Computed values

We ran DFT (r2SCAN) on diffusion of the pair of substitutional Nb and a vacancy on Al sites along the Σ5 (310)[001] symmetric tilt grain boundary in L12 Al3Sc (remark: not checked against measurements) and found that its energy of the defect at the boundary minus that of the same defect in bulk Al3Sc is -2.57 eV.